crystal, symmetry, case, theory, remark, result
demicheleite-(Cl) (BiClS), -, 1.5 GPa, r2SCAN+D3(BJ), -, hole mass (harmonic mean over directions) 0.666 m_e
LuO8ScTa2, P2, -, r²SCAN, doubtful, hole mass (harmonic mean over directions) 2.175 m_e
BiAsSe2Te, R3m, -, PBE, -, hole mass (harmonic mean over directions) 0.161 m_e
Li6NbAsO8, P2, -, RPBE, doubtful, hole mass (harmonic mean over directions) 1.892 m_e
InBr, -, sheet, PBEsol, -, hole mass (harmonic mean over directions) 0.480 m_e
O5ReY2, P4/n, -, PBEsol, -, hole mass (harmonic mean over directions) 1.718 m_e
Ba2ZrTiO6, Amm2, +1% uniaxial strain along [100], GLLB-SC, doubtful, hole mass (harmonic mean over directions) 1.528 m_e
Zn3SeTe2, P3m1, -, PBEsol, -, hole mass (harmonic mean over directions) 0.185 m_e
palmierite-type O8Sr3V2, -, "under uniaxial strain of +2.4% in the [0001] direction, other dimensions fixed", vdW-DF, -, "hole mass (harmonic mean over directions) 2.259 m_e; energy relative to the unstrained cell 4.407 meV/atom; uniaxial stress, positive in tension 3.775 GPa"
CdS5Zn4, P3m1, biaxially strained by +2% in the (0001) plane, PBE, -, hole mass (harmonic mean over directions) 0.655 m_e
Al5BN6, R3, -, PBEsol, -, hole mass (harmonic mean over directions) 0.701 m_e
O6Pb3Te, P2_1/m, -, LDA, doubtful, hole mass (harmonic mean over directions) 2.160 m_e